- Co8 Ni1 (space group I4/mmm, tetragonal): r²SCAN G 103 GPa, E-modulus 265 GPa
- Mn7 Ni17 Sn8 (space group Fm-3m, cubic): r²SCAN formation enthalpy -0.21 eV/atom
- SrCaPd (space group Pnma): r²SCAN crystallographic density Dx 4.35 g/cm³, formation energy with respect to competing phases 14 meV per atom, E_coh per atom 3.15 eV/atom, density of states at the Fermi level 0.41 per eV per atom
- WTcCo2B2 (space group Pmc21): r²SCAN formation enthalpy -0.32 eV/atom
- CuAlSi2N4 (space group Pc): r²SCAN bulk modulus B0 228 GPa
- Nd2Se3 (neodymium sesquiselenide) (space group Pnma, orthorhombic): HSE06+D3 (remark: 4f levels left out) theoretical smallest direct gap 0.97 eV, bandgap calculated with spin–orbit coupling (SOC) 0.81 eV [experiment: Nd2Se3 (I-43d): band gap 1.6 eV]
- C1 Hf1 N1 Zr1 (space group P4/mmm, tetragonal): r²SCAN G 195 GPa, E-modulus 467 GPa
- Al12 Cu1 Li8 Na3 O24 (space group P1, triclinic): r²SCAN energy of the self-trapped hole level above the valence band maximum 1.74 eV, EST (hole) 0.81 eV